Simulation summary

bare C-type (bixbyite) In2O3(111), etch step CF4(g) → CF3 (on 1 O) + F (on 2 In) (CF4 breaking its C-F bond), simulation cell of 1.78 nm² by transition-state theory on HSE06-D3(BJ)//r2SCAN+rVV10 (remark: not checked against measurements) => log10 of the reaction rate per free site in s⁻¹ from the gas phase at 1 Torr and 25 °C -34.1, log10 of the reaction rate per free site in s⁻¹ from the gas phase at 1 Torr and 250 °C -18.4, log10 of the reaction rate per free site in s⁻¹ from the gas phase at 1 Torr and 600 °C -9.9, log10 of the elementary-step rate constant in s⁻¹ from the adsorbed state at T = 25 °C -27.4, log10 of the elementary-step rate constant in s⁻¹ from the adsorbed state at T = 250 °C -10.5
Cl-terminated Si(001)-(2×1), reaction Si2H6(g) + Cl* → SiH3* + SiH3Cl(g) (exchange with a surface group; the two bonds swap partners) at a surface Ge atom next to Ge, A = 2.36 nm² per surface cell by transition-state theory on rev-vdW-DF2//r2SCAN+rVV10 (remark: not checked against measurements) => log10 of the reaction rate per free site in s⁻¹ from the gas at 1 Torr and 400 °C -12.2, log10 of the reaction rate per free site in s⁻¹ from the gas at 1 Torr and 600 °C -9.0, log10 of the reaction rate per free site in s⁻¹ from the gas at 1 Torr and 800 °C -7.0, log10 of the reaction rate per free site in s⁻¹ from the gas at 1 Torr and 1000 °C -5.5, log10 k_ads→TS (k in s⁻¹) at 400 °C -3.9
otherwise H-covered Ge(110), reaction SiH3Cl(g) → SiH2Cl* + H* (dissociative adsorption) at two bonded surface atoms (bare Ge and bare Ge), 1.36 nm² cell by transition-state theory on HSE06-D3(BJ)//r2SCAN+rVV10 (remark: r2SCAN+rVV10 missed its lab check on barriers) => log10 of the reaction rate per free site in s⁻¹ from the gas at 1 Torr and 300 °C -0.1, log10 of the reaction rate per free site in s⁻¹ from the gas at 1 Torr and 400 °C 0.1, log10 of the reaction rate per free site in s⁻¹ from the gas at 1 Torr and 500 °C 0.3, log10 k_ads→TS (k in s⁻¹) at 300 °C 6.3, log10 k_ads→TS (k in s⁻¹) at 400 °C 7.1, log10 k_ads→TS (k in s⁻¹) at 500 °C 7.7
otherwise hydrogen-covered silicon (110) surface, reaction H2Se(g) → SeH* + H* (dissociative adsorption) at two bonded surface atoms (bare Si and bare Si), A = 1.25 nm² per surface cell by transition-state theory on HSE06-D3(BJ)//r2SCAN+rVV10 with a CCSD(T) cluster correction (remark: r2SCAN+rVV10 missed its lab check on barriers) => log10 of the reaction rate per free site in s⁻¹ from the gas at 1 Torr and 1000 °C 4.5, log10 k_ads→TS (k in s⁻¹) at 400 °C 11.8, log10 k_ads→TS (k in s⁻¹) at 600 °C 11.9, log10 k_ads→TS (k in s⁻¹) at 800 °C 12.0, log10 k_ads→TS (k in s⁻¹) at 1000 °C 12.1
β-Si3N4(0001) surface with 6.0 NH2 groups and 6.0 NH groups per nm², etch step (*N)2SiF2 + HCOOH(g) → (*N)SiF2(OCHO) + *NH (HCOOH breaking the Si-N back bond; once the site has reacted with 1 HF; the site also has a dative bond to *NH2), simulation cell of 1.50 nm² by transition-state theory on r2SCAN+rVV10 (remark: this method missed its lab check on barriers) => log10 of the reaction rate per free site in s⁻¹ from the gas phase at 1 Torr and 250 °C -24.2, log10 of the reaction rate per free site in s⁻¹ from the gas phase at 1 Torr and 600 °C -14.7, log10 of the elementary-step rate constant in s⁻¹ from the adsorbed state at T = 25 °C -43.9, log10 of the elementary-step rate constant in s⁻¹ from the adsorbed state at T = 250 °C -20.3, log10 of the elementary-step rate constant in s⁻¹ from the adsorbed state at T = 600 °C -7.8
AlN(0001) surface with three quarters of its outermost Al atoms capped by OH and the remainder by H2O, etch step *Al + *OH + HBr(g) → *Al-Br + H2O(g) (HBr turning OH into H2O), simulation cell of 1.00 nm² by transition-state theory on RPBE//r2SCAN+rVV10 (remark: not checked against measurements; a higher saddle may lie on the way; other bonds change too; the polar slab has an unscreened field; the products lie above the transition state; the saddle covers only a later part of the step; the saddle may be that of another motion; the surface is metastable, as it has a lower form) => log10 of the reaction rate per free site in s⁻¹ from the gas phase at 1 Torr and 250 °C -1.6, log10 of the reaction rate per free site in s⁻¹ from the gas phase at 1 Torr and 600 °C -0.5, log10 rate constant for passage from the start of the path through the transition state (s⁻¹, T = 25 °C) 4.2, log10 rate constant for passage from the start of the path through the transition state (s⁻¹, T = 250 °C) 7.6
a-HfO2 surface, no adsorbates, etch step CH3F(g) → CH3 (on 1 O) + F (on 1 Hf) (CH3F breaking its C-F bond), surface area of 1.19 nm² per cell by transition-state theory on r2SCAN+rVV10 (remark: not checked against measurements; one patch of a glass that a learned potential made) => log10 of the reaction rate per free site (s⁻¹) from the gas at 1 Torr and 250 °C 1.5, log10 of the reaction rate per free site (s⁻¹) from the gas at 1 Torr and 600 °C 1.7, log10 k_ads→TS (s⁻¹) at 25 °C, adsorbed state as reactant -4.6, log10 k_ads→TS (s⁻¹) at 250 °C, adsorbed state as reactant 2.6, log10 k_ads→TS (s⁻¹) at 600 °C, adsorbed state as reactant 6.5
bare CoSi2(111) with Si-Co-Si trilayer termination, etch step CH3Cl(g) → CH3 (on 1 Si) + Cl (on 1 Si) (CH3Cl breaking its C-Cl bond), surface area of 1.10 nm² per cell by transition-state theory on r2SCAN+rVV10 (remark: not checked against measurements; a structure isn't fully relaxed; its electronic state is in doubt) => log10 of the reaction rate per free site (s⁻¹) from the gas at 1 Torr and 25 °C -7.6, log10 of the reaction rate per free site (s⁻¹) from the gas at 1 Torr and 250 °C -3.5, log10 of the reaction rate per free site (s⁻¹) from the gas at 1 Torr and 600 °C -1.0, log10 k_ads→TS (s⁻¹) at 25 °C, adsorbed state as reactant -2.2, log10 k_ads→TS (s⁻¹) at 250 °C, adsorbed state as reactant 3.8, log10 k_ads→TS (s⁻¹) at 600 °C, adsorbed state as reactant 7.1
α-cristobalite SiO2(101) with 4.9 × 10¹⁴ F atoms per cm², ligand transfer F* + Al(CH3)3 → CH3* + AlF(CH3)2, which hands CH3 to a top Si atom (originally bonded to 3 O and 1 F), surface area of 1.63 nm² per cell by transition-state theory on RPBE//r2SCAN+rVV10 (remark: r2SCAN+rVV10 missed its lab check on barriers; a higher saddle may lie on the way) => log10 of the reaction rate per free site (s⁻¹) from the gas at 1 Torr and 150 °C -12.9, log10 of the reaction rate per free site (s⁻¹) from the gas at 1 Torr and 250 °C -10.5, log10 of the reaction rate per free site (s⁻¹) from the gas at 1 Torr and 350 °C -8.8
hydroxylated wurtzite ZnO(0001) with 5.6 bridging OH/nm², reaction O-ZnEt* + H2O → O-Zn(OH)* + C2H6 (co-reactant's ligand exchange; following O-H* + ZnEt2 → O-ZnEt* + C2H6; the grafted Zn is bonded to one O and one OH of the surface), A = 1.08 nm² per surface cell by transition-state theory on RPBE//r2SCAN+rVV10 (remark: r2SCAN+rVV10 missed its lab check on barriers; the barrier may be largely the molecule's release from another site; the polar slab has an unscreened field) => log10 of the reaction rate per free site in s⁻¹ from the gas at 1 Torr and 200 °C -4.8, log10 of the reaction rate per free site in s⁻¹ from the gas at 1 Torr and 300 °C -3.9, log10 of the reaction rate per free site in s⁻¹ from the gas at 1 Torr and 400 °C -3.2, log10 k_ads→TS (k in s⁻¹) at 100 °C -3.3, log10 k_ads→TS (k in s⁻¹) at 200 °C 0.0, log10 k_ads→TS (k in s⁻¹) at 300 °C 2.2
otherwise H-covered Si(001)-2×1, reaction Si2H6(g) → SiH3* + SiH3* (dissociative adsorption; SiH3 goes to the As atom and SiH3 to the Si atom) at the two atoms of one dimer (bare Si and bare As), 2.36 nm² cell by transition-state theory on rev-vdW-DF2//r2SCAN+rVV10 (remark: r2SCAN+rVV10 missed its lab check on barriers) => log10 of the reaction rate per free site in s⁻¹ from the gas at 1 Torr and 400 °C 1.3, log10 of the reaction rate per free site in s⁻¹ from the gas at 1 Torr and 600 °C 1.7, log10 of the reaction rate per free site in s⁻¹ from the gas at 1 Torr and 800 °C 1.9, log10 of the reaction rate per free site in s⁻¹ from the gas at 1 Torr and 1000 °C 2.1, log10 k_ads→TS (k in s⁻¹) at 400 °C 9.3, log10 k_ads→TS (k in s⁻¹) at 600 °C 10.0
hydroxylated rutile SnO2(110) with terminal OH at 4.7 nm⁻² and bridging OH at 4.7 nm⁻², reaction O-H* + GaMe3 → O-GaMe2* + CH4 (first ligand exchange), A = 1.29 nm² per surface cell by transition-state theory on HSE06-D3(BJ)//r2SCAN+rVV10 (remark: r2SCAN+rVV10 missed its lab check on barriers; a higher saddle may lie on the way; sensitive to the slab's thickness) => log10 of the reaction rate per free site in s⁻¹ from the gas at 1 Torr and 200 °C 4.1, log10 of the reaction rate per free site in s⁻¹ from the gas at 1 Torr and 300 °C 3.4, log10 of the reaction rate per free site in s⁻¹ from the gas at 1 Torr and 400 °C 2.9, log10 k_ads→TS (k in s⁻¹) at 100 °C 7.1, log10 k_ads→TS (k in s⁻¹) at 200 °C 8.2, log10 k_ads→TS (k in s⁻¹) at 300 °C 9.0
stepped 4H-SiC(0001) surface with bilayer steps, H-terminated except at the reaction site, reaction SiF4(g) → SiF3* + F* (dissociative adsorption) at two neighbouring atoms of a step's edge (bare C and bare C), A = 2.62 nm² per surface cell by transition-state theory on HSE06-D3(BJ)//r2SCAN+rVV10 (remark: r2SCAN+rVV10 missed its lab check on barriers; a barrierless path may exist; a spin crossing wasn't calculated) => log10 of the reaction rate per free site in s⁻¹ from the gas at 1 Torr and 1100 °C -2.5, log10 of the reaction rate per free site in s⁻¹ from the gas at 1 Torr and 1350 °C -1.6, log10 of the reaction rate per free site in s⁻¹ from the gas at 1 Torr and 1600 °C -1.0
clean (10-10) facet of GaN, etch step *NH + HF(g) → F (on 1 Ga) + *NH-H (HF splitting its H-F bond; once the site has reacted with 1 HF), simulation cell of 0.99 nm² by transition-state theory on rev-vdW-DF2//r2SCAN+rVV10 (remark: not checked against measurements; a higher saddle may lie on the way) => log10 of the reaction rate per free site in s⁻¹ from the gas phase at 1 Torr and 250 °C 4.2, log10 of the reaction rate per free site in s⁻¹ from the gas phase at 1 Torr and 600 °C 3.6, log10 of the elementary-step rate constant in s⁻¹ from the adsorbed state at T = 25 °C -2.1, log10 of the elementary-step rate constant in s⁻¹ from the adsorbed state at T = 250 °C 4.4, log10 of the elementary-step rate constant in s⁻¹ from the adsorbed state at T = 600 °C 7.9
TiN(111), with a full layer of O in the places of the next N, and H on one O in three, reaction O-H* + MoO2Cl2 → O-MoO2Cl* + HCl (first ligand exchange), A = 0.93 nm² per surface cell by transition-state theory on r2SCAN+rVV10 (remark: this method missed its lab check on barriers; the path was followed in a higher electronic state) => log10 of the reaction rate per free site in s⁻¹ from the gas at 1 Torr and 300 °C 3.8, log10 of the reaction rate per free site in s⁻¹ from the gas at 1 Torr and 400 °C 3.3, log10 k_ads→TS (k in s⁻¹) at 100 °C 1.6, log10 k_ads→TS (k in s⁻¹) at 200 °C 3.9, log10 k_ads→TS (k in s⁻¹) at 300 °C 5.4, log10 k_ads→TS (k in s⁻¹) at 400 °C 6.5
AlF3 (amorphous), ligand transfer F* + SiCl2(CH3)2 → Cl* + SiFCl(CH3)2, which hands Cl to a top Al atom (originally bonded to 5 F), surface area of 1.39 nm² per cell by transition-state theory on ωB97M-V//r2SCAN+rVV10 (remark: r2SCAN+rVV10 missed its lab check on barriers; a higher saddle may lie on the way; one site of one small amorphous model; the barrier may be largely the molecule's release from another site) => log10 of the reaction rate per free site (s⁻¹) from the gas at 1 Torr and 250 °C -3.0, log10 of the reaction rate per free site (s⁻¹) from the gas at 1 Torr and 350 °C -2.5, log10 k_ads→TS (s⁻¹) at 150 °C, adsorbed state as reactant -3.9, log10 k_ads→TS (s⁻¹) at 250 °C, adsorbed state as reactant -0.9, log10 k_ads→TS (s⁻¹) at 350 °C, adsorbed state as reactant 1.2
uncovered monoclinic WO3 (001), etch step CH3Cl(g) → CH3 (on 1 O) + Cl (on 1 W) (CH3Cl breaking its C-Cl bond), surface area of 1.08 nm² per cell by transition-state theory on HSE06-D3(BJ)//r2SCAN+rVV10 (remark: not checked against measurements) => log10 of the reaction rate per free site (s⁻¹) from the gas at 1 Torr and 25 °C -24.7, log10 of the reaction rate per free site (s⁻¹) from the gas at 1 Torr and 250 °C -13.6, log10 of the reaction rate per free site (s⁻¹) from the gas at 1 Torr and 600 °C -7.5, log10 k_ads→TS (s⁻¹) at 25 °C, adsorbed state as reactant -24.1, log10 k_ads→TS (s⁻¹) at 250 °C, adsorbed state as reactant -8.6, log10 k_ads→TS (s⁻¹) at 600 °C, adsorbed state as reactant -0.4
hydroxylated monoclinic ZrO2(-111), with 4.5 bridging OH per nm², reaction O-H* + GaMe3 → O-GaMe2* + CH4 (first ligand exchange), 1.33 nm² cell by transition-state theory on rev-vdW-DF2//r2SCAN+rVV10 (remark: r2SCAN+rVV10 missed its lab check on barriers) => log10 of the reaction rate per free site in s⁻¹ from the gas at 1 Torr and 100 °C 0.8, log10 of the reaction rate per free site in s⁻¹ from the gas at 1 Torr and 200 °C 0.3, log10 of the reaction rate per free site in s⁻¹ from the gas at 1 Torr and 300 °C 0.1, log10 of the reaction rate per free site in s⁻¹ from the gas at 1 Torr and 400 °C -0.1, log10 k_ads→TS (k in s⁻¹) at 100 °C 1.4, log10 k_ads→TS (k in s⁻¹) at 200 °C 3.7